Calculated properties

Compound, Space group, System, observed, Functional, Remark, Result
gaseous Co(CF3)(CO)3⁺, -, "doublet, cation of: tricarbonyl(trifluoromethyl)cobalt", -, ωB97X-D3(BJ), -, highest Hirshfeld spin population on one carbonyl ligand 0.00
monoclinic hafnium oxide, -, "As substitutional on O (As_O), 3-fold O site, q = +1, relaxed to an off-site As_i–V_O-like geometry, no phonon–carrier scattering, defect density 1e20 cm⁻³", -, PBEsol (partly with r2SCAN force constants) + T-matrix and Boltzmann transport, the same calculation in r2SCAN missed its lab check on dopants that give free carriers; the defect's scattering is probably a little low; the host's anharmonic force constants fit less well than usual, mean phonon-defect scattering rate (1.5 THz) 58 ns⁻¹; mean phonon-defect scattering rate (2 THz) 89 ns⁻¹; mean phonon-defect scattering rate (3 THz) 94 ns⁻¹; mean phonon-defect scattering rate (4 THz) 92 ns⁻¹; mean phonon-defect scattering rate (6 THz) 130 ns⁻¹; mean phonon-defect scattering rate (8 THz) 130 ns⁻¹
ligand-release step Mo((CH3)3CN)2(N(CH3)2)2_ads → Mo((CH3)3CN)2(N(CH3)2)_ads + N(CH3)2_ads on O-precovered Mo(321) (7.8 O per nm²), -, slab area 1.67 × 10⁻¹⁴ cm² per cell, -, harmonic transition-state theory on RPBE//rev-vdW-DF2, "the layer rearranges into a higher form than its reference, and a lower one may exist; it may split as it lands; may be too fast, as any rise to the separated fragments isn't counted; the reactant is unbound in this method, so this means little", log10 of the forward rate constant in s⁻¹ (200 °C) 7.4; log10 of the forward rate constant in s⁻¹ (300 °C) 8.4; log10 of the forward rate constant in s⁻¹ (400 °C) 9.1
NaCl-type GaN with 4.17% Li and 8.33% Hf substitution on the cation sublattice, -, "zero external stress, random alloy modelled by one Ga42Hf4Li2N48 SQS", -, PBEsol, not checked against measurements, lattice constant a 4.262 Å
bare Ru(0001) surface, -, "ordered monolayer of the phosphonic acid C12H27O3P (R-PO(OH)2 → RPO3H* + ½ H2, R = dodecyl)", -, optB88-vdW on rev-vdW-DF2 geometries, "not checked against measurements; a small difference, which magnifies errors", "reaction energy per added molecule (on going from 3.17 to 3.97 per nm², negative if favourable) -4.0 eV; reaction energy per added molecule (on going from 3.97 to 4.54 per nm², negative if favourable) -3.8 eV"
dissociation of adsorbed SiH3Cl into SiH2Cl* and H* on Si-terminated MoSi2(112) (tetragonal phase) bearing 9.7 CO per nm², -, slab area 1.24 × 10⁻¹⁴ cm² per cell, -, r2SCAN+rVV10//rev-vdW-DF2, "the same calculation in rev-vdW-DF2 missed its lab check on clean surfaces' barriers; the surface itself rearranges; the layer rearranges into a lower form than its reference; an adsorbed state may be short-lived; the layer has a lower arrangement that the search missed; counts from the reactant's rearranged layer; the top may be too high, as its layer is in a higher form than the reactant's; may include a further rebuilding of the surface; the top lies below the separated reactants or products", activation barrier from the adsorbed reactant 1.19 eV
"splitting of the silicon–nitrogen bond of Si(NH2)2-NH in the Si(NH2)2NH(SiH2NH)3 ring, a molecular model of silicon nitride, on reaction with HF2⁻ in water", -, "associative pathway, 3 additional explicit waters, etchant concentration 1 mol/L", -, ωB97M-V/SMD//B3LYP-D4, this method missed its lab check, Gibbs energy of the product complex relative to the separated reactants (25 °C) -56.7 kJ/mol
amorphous InGaZnO4 (cooled at 3 K/ps), -, "O atom (bonded to 2 In and 2 Zn; 3.27 Å from the defect) at an O vacancy holding one H (charge +1; as H on metal; the missing O was bonded to 1 In, 1 Ga and 1 Zn; nearest metals Zn at 1.8 Å, In at 2.0 Å, Ga at 2.5 Å, Ga at 3.3 Å and In at 3.7 Å)", -, LAK on r2SCAN geometries, such values missed their lab check; a learned potential made the glass, quadrupole coupling C_Q of ¹⁷O 3.74 MHz
Ti2AlC, "P6_3/mmc, hexagonal", "MAX phase, uniaxial tension along [0001], all other stress components relaxed", -, PBEsol, -, true tensile stress (at 15% tensile strain) 24.2 GPa; true tensile stress (at 17.5% tensile strain) 25.6 GPa; true tensile stress (at 20% tensile strain) 26.3 GPa; true tensile stress (at 22.5% tensile strain) 26.7 GPa; true tensile stress (at 25% tensile strain) 26.2 GPa; true tensile stress (at 27.5% tensile strain) 25.4 GPa
short-circuited Cr(001)/PbZr0.5Ti0.5O3(001)/Cr(001) capacitor with a tetragonal P4mm film, -, "17 cation planes thick, ending in (Zr,Ti)O2, ordered alloy, bcc Cr strained to fit the film, abrupt single-domain model", -, HSE06 band edges on the r2SCAN+rVV10 line-up, "this method missed its lab check; carriers spilled into the film in r2SCAN+rVV10, so barriers and fields reflect a pinned band edge, not the interface", electron barrier (interface that the polarization points away from) 0.92 eV; electron barrier (interface that the polarization points toward) 0.20 eV; hole barrier (interface that the polarization points away from) 2.62 eV; hole barrier (interface that the polarization points toward) 3.35 eV
"dimerized Ge(100)-(2×1) surface with one Cl per dimer atom, after 6.3 O/nm² are adsorbed", -, "removal of one surface atom as GeO(g), periodic surface cell, 1.28 nm² in area", -, RPBE//r2SCAN+rVV10, "not checked against measurements; a rebuilt layer, which a real surface needn't reach; an upper bound", "removal energy (at the easiest site found, with any ligands taken from the surface) 1.25 eV"
fluorinated α-Al2O3(0001) slab with 15.3 nm⁻² bridging F, -, "recoil ejection of F from the surface, F recoil at polar 50° from the outward normal, random open azimuth, F outermost with 2 bonds to surface Al atoms, 1.37 nm² slab cell, 0 K", -, r2SCAN+rVV10 on r2SCAN geometries, not checked against measurements, frozen-atom removal energy (to take neutral F far away with every atom frozen) 7.93 eV
"step NiCl2* + H* -> NiCl* + HCl* over Ni/Si-terminated NiSi(010), axes b < a < c", -, -, -, harmonic transition-state theory on RPBE//rev-vdW-DF2, the surface itself rearranges, "log10 of the forward rate constant in s⁻¹ (200 °C, per site at unit coverages) 2.5; log10 of the forward rate constant in s⁻¹ (300 °C, per site at unit coverages) 4.4; log10 of the forward rate constant in s⁻¹ (400 °C, per site at unit coverages) 5.8; log10 of the backward rate constant in s⁻¹ (300 °C, per site at unit coverages) 11.0"
Co (cobalt), "Fm-3m, cubic", "(354) slab, stepped surface with (111) terraces, unreconstructed", "Co (fcc, Fm-3m): work function 5 eV", r2SCAN+rVV10 on rescaled PBEsol geometries, not checked against measurements, work function 4.84 eV
"H-adsorbed Nb(110) (θ = 3.3 H/nm², initially adsorbate-free surface)", -, "removal of one surface atom as Nb(g), periodic surface cell, 0.92 nm² in area", -, RPBE//r2SCAN+rVV10, not checked against measurements; an upper bound, "removal energy (at the easiest site found, with any ligands taken from the surface) 7.62 eV"
interstitial H in amorphous In-Hf oxide (In:Hf = 5:1), -, "charge -1, with H bonded to In at 1.73 Å, In at 2.13 Å, and 2.27 Å from the nearest O", -, r²SCAN, a learned potential made the glass; this method's wavenumbers just missed their lab check, highest harmonic wavenumber of H 1866 cm-1; Bader charge of H -0.41 e
ML TiOCl2 (structure type: NbOI2), -, "second-lowest form kept from a search in a 1×2 cell, on the polar form's lattice, space group Pmma", -, r2SCAN+rVV10, "not checked against measurements; only roughly relaxed, and may have returned to the polar or another known form", energy relative to the polar form -1 meV per 8-atom cell; magnitude of the electrostatic potential step across it 0.00 V; thickness between its outer atomic planes 3.36 Å
a-InGaO (In:Ga = 1:1), -, "O atom (bonded to 1 In and 2 Ga; 2.87 Å from the defect) at an O vacancy (charge +2; the missing O was bonded to 1 In and 2 Ga; nearest metals Ga at 1.7 Å, Ga at 1.8 Å, In at 2.1 Å, Ga at 2.9 Å and Ga at 3.2 Å)", -, r²SCAN, such values missed their lab check; a learned potential made the glass; includes a lasting rearrangement of the glass, quadrupole coupling C_Q of ¹⁷O 4.12 MHz; field-gradient asymmetry η 0.74
Cr-doped Rh Σ5 (210)[001] symmetric tilt grain boundary (fcc), -, Γ = 1/0.81 atoms/nm², -, PBEsol, the same calculation in r2SCAN missed its lab check, segregation energy from a substitutional site in bulk Rh (negative if bound) (most stable site) -0.28 eV
reaction [Co(H2O)6]³⁺ + C3H4N2 ⇌ [Co(C3H4N2)(H2O)5]³⁺ + H2O in aqueous solution, -, "ligand, in any protonation state: imidazole", -, ωB97M-V/SMD//B3LYP-D4 with no outer waters, this method missed its lab check; the method's mean absolute error on like measurements is 9.3 log units; a species may have a lower form, log10 of the binding constant at 25 °C 10.6; standard Gibbs energy of reaction at 25 °C -60.2 kJ/mol
tetragonal barium titanate, -, Ag substitutional on Ti (Ag_Ti), -, r2SCAN with HSE06 band edges, the perfect host is probably unstable at 0 K; such peaks were too low in GaN, emission peak if radiative (hole capture at charge -3) 1.20 eV
gaseous Mn(CO)2(OH2), -, name: aquadicarbonylmanganese, -, ωB97M-V//ωB97X-D3(BJ), not checked against measurements; spin-contaminated; a ground state's spin is unsure, adiabatic electron affinity (the anion is in loosely held pieces) 0.65 eV
C-type yttrium oxide, -, "Cl substitutional on O (Cl_O), charge 0, spin 1/2, about C1 symmetry, nucleus: Y with 5 O at 2.18 to 2.44 Å and 1 Cl at 2.64 Å, with the most spin", -, PBEsol on HSE06 geometries, "hardly checked against measurements for such a metal; the orbital term is left out, and may be large; the isotropic part lacks core polarization", isotropic ⁸⁹Y hyperfine coupling a -85.3 MHz; axial ⁸⁹Y hyperfine coupling b (A∥ = a + 2b) -4.50 MHz
a-InGaO (In:Ga = 1:2), -, "O atom (of a hydroxyl; neighbours Ga at 1.86 Å (which has 5 O), In at 2.28 Å (5 O); H at 0.973 Å; 0.97 Å from the defect) at interstitial H (charge +1; as a hydroxyl; nearest metals Ga at 2.5 Å, In at 2.9 Å, In at 2.9 Å, Ga at 3.0 Å and Ga at 3.2 Å)", -, LAK ΔSCF on r2SCAN geometries, "a learned potential made the glass; the structure isn't a minimum in HSE06; without the cell's charged background, about 0.2 eV higher per unit of positive charge", core-level O 1s binding-energy shift (relative to its element's mean in the defect-free film) 1.56 eV
Pd adatom at a close-packed Al(100) step, -, -, -, transition-state theory on PBEsol with r2SCAN+rVV10's prefactor, the same calculation in r2SCAN+rVV10 missed its lab check on barriers, rate per path of descending the step by a hop (25 °C) 2.9e-12 s⁻¹; rate per path of descending the step by a hop (100 °C) 2e-07 s⁻¹; rate per path of descending the step by a hop (250 °C) 0.064 s⁻¹; rate per path of descending the step by a hop (400 °C) 72 s⁻¹
beta-silicon nitride, "P6_3/m, hexagonal", "Ta in an interstitial position (Ta_i), total magnetic moment 1 μB for q = 0 and 0 μB for q = -1, metastable configuration at q = -1", -, r2SCAN + one-dimensional multiphonon theory with HSE06 coupling, "one charge is never the lowest (negative U); other routes probably dominate; such values missed their lab check badly, and real capture can be far faster", direct multiphonon capture cross-section at 300 K (electron capture at charge 0) 4.2e-19 cm²
Pd2Si, P-62m, "K migration by the vacancy mechanism, on Pd's site, paired with a vacancy of Pd", -, RPBE on r2SCAN geometries, not checked against measurements; activation energies built on it missed their lab check, migration barrier (within the (001) plane) 1.21 eV; upper bound on the migration barrier (in all three dimensions) 4.04 eV; top of the highest hop in which the guest moves (above the lowest guest-vacancy pair) 1.20 eV
amorphous In2O3, -, "In atom (bonded to 6 O; 2.50 Å from the defect) at interstitial H (charge +1; as a hydroxyl; nearest metals In at 2.4 Å, In at 2.4 Å, In at 2.5 Å, In at 2.7 Å and In at 3.5 Å)", -, LAK on r2SCAN geometries, "such values missed their lab check, which had only other elements; a learned potential made the glass; the structure isn't a minimum in HSE06", quadrupole coupling C_Q of ¹¹⁵In 94 MHz
reaction Co(CH2CHCH2)(CO)3* → Co(CH2CHCH)(CO)3* + H* on Si-terminated CoSi2(111) precovered with 8.1 H per nm², -, slab area 1.49 × 10⁻¹⁴ cm² per cell, -, RPBE//rev-vdW-DF2, "the layer has a lower arrangement that the search missed; the barrier may be far too high, as the path may not begin at the reactant's lowest pose; it binds differently on the clean surface", "energy of the transition state less that on the clean surface, both relative to the gas 0.08 eV"
a-InGaO (In:Ga = 1:5), -, "Ga atom (bonded to 5 O; 3.84 Å from the defect) at interstitial H (charge -1; as H on metal; nearest metals Ga at 1.5 Å, Ga at 2.3 Å, Ga at 2.9 Å, Ga at 3.3 Å and In at 3.4 Å)", -, r²SCAN, "not checked against measurements; a learned potential made the glass; usually not the lowest form at this charge; without the cell's charged background, about 0.2 eV higher per unit of positive charge; with the core hole its sign may differ", initial-state Ga 1s binding-energy shift (relative to its element's mean in the defect-free film) 0.08 eV; initial-state Ga 1s binding-energy shift (relative to the same atom without the defect) 0.06 eV
a-Zn2SiO4, -, "reaction Zn-O + HCl → Zn-Cl + H-O of one molecule with one Zn-O bond, reacting bond 1.92 Å long, chosen for low transition-state and product energies, attacked atom Zn bonded to 4 O, leaving atom O bonded to 1 Si and 2 Zn, angles 94° and 153° to the bond", -, PBE0-D3(BJ) on r2SCAN+rVV10 geometries, a learned potential made the glass, calculated gap of the cell at Γ (before the molecule comes) 4.79 eV
GaN (gallium nitride), "P6_3mc, hexagonal", "Cr_Ga at the perfect basal screw dislocation, Burgers vector 1/3⟨11-20⟩, line along ⟨11-20⟩, core structure: shuffle set, in the middle of a six-membered ring, one defect per 12.7 Å of line", -, r²SCAN, this method missed its lab check in Si, "binding energy to the dislocation (positive if they attract, Fermi level 0.16 eV above the valence band) 0.34 eV; binding energy to the dislocation (positive if they attract, Fermi level 2.15 eV above the valence band) 1.10 eV"